Simulation summary

Crystal & Symmetry & Functional & Static refractive index n(0) & High-frequency relative permittivity & Optical constant n at 589 nm & Δn (long-wavelength limit) & Optical birefringence at 589 nm & V_d \\
\hline
RbK2PuI6 & R3, #146 & r²SCAN+rVV10 shifted to the HSE06 gap & 1.72 & 2.97 & 1.76 & 0.005 & 0.006 & 29 \\
Pb8O5(AsO4)2 & C2/m, #12 & r²SCAN shifted to the HSE06 gap & 2.19 & 4.78 & 2.28 & 0.034 & 0.044 & 16 \\
C4H10N4O2 & P2_1/c, #14 & r²SCAN+rVV10 shifted to the HSE06 gap & 1.68 & 2.83 & 1.70 & 0.073 & 0.082 & 42 \\
CaSn2O2(PO4)2 & Fddd & r²SCAN shifted to the HSE06 gap & 1.75 & 3.06 & 1.77 & 0.008 & 0.008 & 53 \\